DFT results

DFT-PBEsol gives ordered Cs0.4Rb0.4K0.2F [P42/m] a density of 4.09 g/cm³.

DFT (r2SCAN) predicts that lithium aluminum sulfate [C2/m] has a density of 2.90 g/cm³, an energy above competing phases of 18 meV/atom and a cohesive energy of 4.82 eV/atom.

DFT (r2SCAN) predicts that Ru2SiTe4 [Fd-3m] has a density of 6.95 g/cm³, an energy above competing phases of 351 meV/atom, a cohesive energy of 3.79 eV/atom and a states at Fermi level of 0.62 per eV per atom.

hybrid DFT (HSE06) predicts that TlYbCl3 [Pnma] has a theoretical band gap of 2.57 eV.